DFT results

Formula  Symmetry  System  Method  Remark  Result  expt.
tetragonal potassium azide  -  temperature: 300, bands: hse06, carriers: holes, doping: 19  strained cells' levels (r²SCAN, without spin-orbit coupling)  -  valence-band deformation potential 0.7 eV  -
KInS2  R-3m  -  DFT-HSE06  -  calculated energy gap 3.01 eV  -
Ba6AuInN2  P21/m  -  DFT-r2SCAN  -  magnetization M 0.08 Bohr magnetons per atom  -
Rb2HgTe2  Cmc21  -  r²SCAN+rVV10  -  static relative permittivity 13.1  -
layered perovskite Rb2MgF4  -  -  DFT-r2SCAN  -  mass per unit volume 3.98 g/cc; formation energy with respect to competing phases -9 meV/atom; E_coh 4.33 eV/atom  -
LiBiSe2  Fd-3m  -  DFT-r2SCAN  -  mass per unit volume 6.37 g/cc; formation energy with respect to competing phases -14 meV/atom; E_coh 3.05 eV/atom  -
B1 strontium oxide  -  -  DFT-r2SCAN  -  m_h* along the heaviest direction 1.406 m₀; energy separation to the next band at the valence band maximum 0.00 eV  -
ZrCoP  Pnma  -  DFT-r2SCAN  -  magnetization M 0.00 Bohr magnetons per atom  -
SrHg(SCN)4  I222  -  DFT-r2SCAN  without LO-TO splitting  ω_max(Γ) 2157 cm^-1  -
Rb2PtH4  I4/mmm  -  DFT-r2SCAN  -  mean refractive index change per unit pressure 26.22 10⁻³ per GPa; max. stress optical coefficient (SOC) 10.97 per TPa; maximum acousto-optical figure of merit n⁶p²/(ρv³) for longitudinal sound waves 16.1 10⁻¹⁵ s³/kg  -
RuPdAl2  Fm-3m  -  r²SCAN, from the optical spectrum  -  free-carrier plasma frequency ω_p 4.90 eV  -
LiFe2O3  Immm  -  DFT-r2SCAN  -  mass per unit volume 5.07 g/cc; E_coh 4.98 eV/atom  -
CsLa2CuTeS3  Cmcm  -  DFT-PBEsol  -  PBEsol orientation-averaged coefficient of linear thermal expansion α at 300 K in the full quasiharmonic approximation 20.4 ×10⁻⁶ K⁻¹; proportion of the positive thermal expansion contribution cancelled by negative-Grüneisen phonons at 300 K in PBEsol 0.0 %  -
Sr2Nb2O7  Ima2  -  DFT-r2SCAN  -  calculated minimum direct band gap 3.37 eV  Sr2Nb2O7 (layered perovskite, Cmc21): band gap = 3.9 eV
rhombohedral antimony triiodide  -  -  r²SCAN+D3  -  m_h* along the heaviest direction 3.038 m₀; energy separation to the next band at the valence band maximum 0.51 eV; heavier-to-lighter carrier mean effective mass ratio 2.17; mean effective mass m* of the heavier charge carrier 2.38 m₀  -
Y5PdTe4  I4/m  -  r²SCAN, for the best-conducting or the mean polarisation  above a zero of ε1 at 1.52 eV that is too damped to count  lowest plasmon energy for the most conductive or the average polarisation 15.67 eV  -